First-principles data

Within LDA, the (110) surface of chalcopyrite CuInS2 [I-42d] (7.8 Å film) is found to have an ionization energy of 5.2 eV. Measurements on CuInS2 (I-42d) find an ionisation energy of 5.05 eV.